Simulation summary

r2SCAN gives zirconium oxide in P4/nbm an electron effective mass mn* (density of states) of 2.1 m0, an effective density of states for electrons at room temperature of 7.7e+19 cm^-3, an energy of the next conduction band above the lowest one of 0.00 eV, a valence-band hole effective mass of 2.6 m0, a valence-band density-of-states effective mass of 11 m0 and an effective DOS Nv (T = 300 K) of 8.7e+20 cm^-3.
r2SCAN predicts that Hf1 Sn1 Ta2 in P2_1/m has a volume of 20.1 Å³/atom.
r2SCAN predicts that Al3 Hf2 in P4/m (remark: metallic, and in good metals electrons carry most of the heat) has a K/μ of 1.39, a P-wave velocity VP of 5.26 km s⁻¹, a transverse wave speed cT of 3.19 km s⁻¹, a vm of 3.52 km s⁻¹, a TD of 400 K and a minimum lattice thermal conductivity κ_min of 0.94 W m⁻¹ K⁻¹.
r2SCAN gives Ga1 Se2 Ta1 in P-6m2 a partial DOS of Ga 4s states at EF per eV and Ga atom of 0.092, a partial DOS of Ga 4p states at EF per eV and Ga atom of 0.35, a partial DOS of Ta 5d states at EF per eV and Ta atom of 0.75 and a partial DOS of Se 4p states at EF per eV and Se atom of 0.13.